With one-shot HSE06 on r²SCAN+rVV10 orbitals and geometries, we obtain for a free-standing 4-cation-layer film of hexagonal P-3m1 La₂O₃ with (0001) faces (2×2 slab supercell, top and bottom each binding 3 HCl per 53 Å² cell, (hkl) in the 3.9 × 3.9 × 6.1 Å setting) (remark: not checked against measurements; the film left that phase as it relaxed, and what it became depends on the search; the phase may yet survive in DFT) an excess energy per surface area (mean of both faces, relative to the crystal and free HCl at 0 K) of -1.130 J/m², an energy relative to the bulk hexagonal (P-3m1) phase and free HCl at 0 K of -471.1 meV per cation and an energy change from the bare film (per HCl taken up, negative if favorable) of -2.059 eV.
With PBEsol on r²SCAN+rVV10 geometries, we obtain for an unsupported (101) thin film of polar orthorhombic HfO₂ (space group Pmn21) with a thickness of 6 metal-atom layers (a × b × c = 3.4 × 5.1 × 3.8 Å for indexing, each face covered with 1 H₂O per 26 Å² surface cell, faces identified by the polarization of the as-cut slab) (remark: not checked against measurements; the film left that phase as it relaxed, and what it became depends on the search) an excess energy per surface area (mean of both faces, relative to the crystal and free H2O at 0 K) of 0.291 J/m² and an energy relative to the bulk monoclinic (P21/c) phase and free H2O at 0 K of 194.1 meV per cation.
With r²SCAN on r²SCAN+rVV10 geometries, we obtain for a freestanding ZnO thin film with (0001) orientation and 6 cation layers derived from the wurtzite structure (P63mc) (cell: 2×2, cell area: 36 Å², adsorbates per cell: 3 × (Cl⁻ on positive face + H⁺ on negative face)) (remark: not checked against measurements; unsure, as the film's gap is nearly or fully closed in r2SCAN+rVV10; includes the effect of the field from its faces' net charge) an excess energy per surface area (mean of both faces, relative to the crystal and free HCl at 0 K) of 0.408 J/m² and an energy relative to the bulk wurtzite (P63mc) phase and free HCl at 0 K of 76.7 meV per cation.
Calculations on a free-standing (001) slab of tetragonal (P42/nmc) ZrO₂ with 6 cation layers (indices based on a 3.6 × 3.6 × 5.2 Å unit cell, F substituted for 1 O per 26 Å² on each face, 2 F per O removed) with LDA on r²SCAN+rVV10 geometries (remark: not checked against measurements; the film left that phase as it relaxed, and what it became depends on the search) yield an excess energy per surface area (mean of both faces, relative to the crystal and free HF and H2O at 0 K) of -0.190 J/m² and an energy relative to the bulk monoclinic (P21/c) phase and free HF and H2O at 0 K of 3.7 meV per cation.